DFT results

[rev-vdW-DF2] bare Ir(111) surface, ordered monolayer of the phosphonic acid C6H7O3P (R-PO(OH)2 → RPO3H* + ½ H2, R = phenyl), areal density 3.93 nm⁻², 2-molecule supercell (remark: this kind of calculation missed its lab check; such tilts were far too large): average angle between the molecular tails and the surface normal = 31 degrees
[rev-vdW-DF2] bare Ti(0001) surface, ordered monolayer of the amine C12H27N (R-NH2 → RNH2*, R = dodecyl), areal density 5.39 nm⁻², 2-molecule supercell (remark: this kind of calculation missed its lab check; r2SCAN+rVV10's magnetism here may be an artefact; such tilts were far too large; without spin, though the layer may be magnetic): average angle between the molecular tails and the surface normal = 25.5 degrees
[rev-vdW-DF2] bare Ta(110) surface, ordered monolayer of the thiol C12H23F3S (R-SH → RS* + ½ H2, R = 12,12,12-trifluorododecyl), areal density 3.72 nm⁻², 2-molecule supercell (remark: this kind of calculation missed its lab check; such tilts were far too large): average angle between the molecular tails and the surface normal = 47 degrees
[rev-vdW-DF2] bare Nb(110) surface, ordered monolayer of the amine C4H11N (R-NH2 → RNH2*, R = butyl), areal density 5.21 nm⁻², 2-molecule supercell (remark: this kind of calculation missed its lab check; such tilts were far too large): average angle between the molecular tails and the surface normal = 12 degrees
[rev-vdW-DF2] clean NiAl(110) surface, ordered monolayer of the amine C10H6F17N (R-NH2 → RNH2*, R = 1H,1H,2H,2H-perfluorodecyl), areal density 3.46 nm⁻², 2-molecule supercell (remark: this kind of calculation missed its lab check; such tilts were far too large): average angle between the molecular tails and the surface normal = 33 degrees
[rev-vdW-DF2] bare Pt(111) surface, ordered monolayer of C6H6O (R-OH → RO* + ½ H2, R = phenyl), areal density 4.28 nm⁻², 2-molecule supercell (remark: this kind of calculation missed its lab check; such tilts were far too large): average angle between the molecular tails and the surface normal = 48 degrees
[rev-vdW-DF2] bare CoSi2(111), ending in a Si-Co-Si trilayer, ordered monolayer of the carboxylic acid C9H18O2 (R-COOH → RCOO* + ½ H2, R = octyl), areal density 5.47 nm⁻², 2-molecule supercell (remark: this kind of calculation missed its lab check; such tilts were far too large; includes a rearrangement of the surface): average angle between the molecular tails and the surface normal = 7.5 degrees
[rev-vdW-DF2] clean RuO2(110) surface, ordered monolayer of the amine C12H27N (R-NH2 → RNH2*, R = dodecyl), areal density 3.4 nm⁻², 2-molecule supercell (remark: this kind of calculation missed its lab check; r2SCAN+rVV10's magnetism here may be an artefact; such tilts were far too large; without spin, though the layer may be magnetic): average angle between the molecular tails and the surface normal = 55 degrees
[rev-vdW-DF2] bare La2O3(0001) in its hexagonal polymorph, ordered monolayer of the phosphonic acid C8H19O3P (R-PO(OH)2 → RPO3H* + H*, R = octyl, H* on a surface anion), areal density 3.74 nm⁻², 2-molecule supercell (remark: this kind of calculation missed its lab check; such tilts were far too large; protons moved, so the layer isn't quite the equation's product; includes a rearrangement of the surface): average angle between the molecular tails and the surface normal = 44.5 degrees
[rev-vdW-DF2] 4H-SiC(0001) with one OH on every top-layer Si atom, ordered monolayer of the silanetriol C6H8O3Si (O-H* + R-Si(OH)3 → O-Si(OH)2R* + H2O, R = phenyl), areal density 3.49 nm⁻², 2-molecule supercell (remark: this kind of calculation missed its lab check; on the hexagonally stacked one of this polytype's two terraces; such tilts were far too large; the silanes aren't cross-linked): average angle between the molecular tails and the surface normal = 36 degrees